First-principles data

PET-OMat-S (machine-learned potential) predicts that Al₂PAs in Cm (biaxially strained by +0.8% in the (001) plane) has a cell volume per atom of 22.4 A^3/atom. LAK gives HfTi3O8 in C2/m a computed minimum vertical band gap of 2.459 eV.